vacancy-ordered double perovskite Cs2PtCl6 (space group Fm-3m) by r²SCAN → hole effective mass m_h* harmonically averaged over directions 3.629 m_0, highest Γ-point phonon frequency of the simulation cell 330.6 cm⁻¹
IrSn2 (space group Fm-3m) by PBEsol → formation enthalpy -0.31 eV per atom